Calculated properties

Task: estimate the rSCAN result for RbNa$_{3}$ intermetallic (Fm$\bar{3}$m) (remark: doubtful: it includes the strain energy of another functional's geometry).
Answer: energy of mixing from Rb and Na in the Im-3m structure 46.90 meV/atom